AlGeTaO6 (space group P42nm), +2% uniaxial strain along [001]
functional: PBEsol
hole effective mass (harmonic mean over directions): 1.580 m_0
E(ε) − E(0): 4.749 meV per atom
uniaxial stress σ (positive in tension): 7.714 GPa

Cs₂BaF₄ (space group I4/mmm, tetragonal)
functional: r2SCAN
remark: doubtful
hole effective mass (harmonic mean over directions): 4.643 m_0

Cs₂WO₃ (space group P-62c, hexagonal)
functional: r2SCAN
remark: doubtful
hole effective mass (harmonic mean over directions): 2.272 m_0

GaB₄As₃PSb (space group P1, triclinic), -1% (100) biaxial strain
functional: PBEsol
hole effective mass (harmonic mean over directions): 0.226 m_0
E(ε) − E(0): 2.771 meV per atom
⟨σ_∥⟩ (tension positive): -2.859 GPa

RbK₄CuAs₂ (space group R-3m, rhombohedral)
functional: LAK
remark: doubtful
hole effective mass (harmonic mean over directions): 1.190 m_0

TaNb2Se6H3 (space group Cc)
functional: rVV10
remark: doubtful: two programs disagree under rVV10
hole effective mass (harmonic mean over directions): 2.054 m_0

N (space group Immm)
functional: r2SCAN
remark: doubtful
hole effective mass (harmonic mean over directions): 5.745 m_0

In₃Ga₂AlP₆ (space group Pm, monoclinic), pressure: 6 GPa
functional: PBEsol
hole effective mass (harmonic mean over directions): 0.350 m_0

InGaAl₈As₄P₆ (space group Pm, monoclinic), +0.75% (001) biaxial strain
functional: GLLB-SC
hole effective mass (harmonic mean over directions): 0.320 m_0

C8H32N4O16P4 (space group I-4), at 2 GPa
functional: rVV10
remark: doubtful
hole effective mass (harmonic mean over directions): 7.092 m_0

BaBi2Sc2O7 (space group R32)
functional: r2SCAN
hole effective mass (harmonic mean over directions): 2.850 m_0

Ag₂SnTiTe₄ (space group Fmm2, orthorhombic)
functional: r2SCAN
hole effective mass (harmonic mean over directions): 0.240 m_0

α-NiMoO₄, +1.6% (100) biaxial strain
functional: PBEsol
remark: doubtful
hole effective mass (harmonic mean over directions): 3.461 m_0

C₆H₅NO₃ (space group P2₁/m, monoclinic), pressure: 4 GPa
functional: r2SCAN+D3(BJ)
hole effective mass (harmonic mean over directions): 1.596 m_0

RbCrSe₂O₈ (space group P-3, trigonal)
functional: r2SCAN
remark: doubtful
hole effective mass (harmonic mean over directions): 8.623 m_0

Ba₂Sr₂Se₃Te (space group I4/mmm, tetragonal), pressure: 8 GPa
functional: HSE06
remark: doubtful
hole effective mass (harmonic mean over directions): 0.370 m_0

LaSO (space group Cmce, orthorhombic), -3.6% (010) biaxial strain, out-of-plane dimension fixed
functional: PBEsol
remark: doubtful
hole effective mass (harmonic mean over directions): 1.007 m_0

Cs₂InBiI₆ (space group R3, rhombohedral), shear strain of +2.25% between the [1-100] and [0001] directions
functional: PBEsol
remark: doubtful: the cells may differ in a second way, such as a distortion that only some of them made, so their differences needn't come from the stated change
hole effective mass (harmonic mean over directions): 0.063 m_0
E(ε) − E(0): -1.167 meV per atom
τ_shear: -0.050 GPa

TlRbLa₂O₄ (space group P-6m2, hexagonal)
functional: PBEsol
remark: doubtful
hole effective mass (harmonic mean over directions): 1.788 m_0

C₈H₂₀AuF₆N₄P (space group C2/m, monoclinic), pressure: 4 GPa
functional: r2SCAN+D3(BJ)
remark: doubtful
hole effective mass (harmonic mean over directions): 2.505 m_0

C₄H₆I₂N₂Zn (space group Cmcm, orthorhombic), pressure: 8 GPa
functional: GLLB-SC
remark: doubtful
hole effective mass (harmonic mean over directions): 0.597 m_0

V₄Co₅Sb₅ (space group I-4, tetragonal), +1% (100) biaxial strain
functional: PBEsol
remark: doubtful
hole effective mass (harmonic mean over directions): 1.639 m_0

Ba3SrTa2O9 (space group P63/m), +2.4% biaxial strain in the (0001) plane
functional: PBEsol
hole effective mass (harmonic mean over directions): 4.111 m_0
E(ε) − E(0): 8.969 meV per atom
⟨σ_∥⟩ (tension positive): 3.712 GPa

C₁₂H₆N₂O₂S (space group P2₁/c, monoclinic), pressure: 6 GPa
functional: LDA
hole effective mass (harmonic mean over directions): 1.879 m_0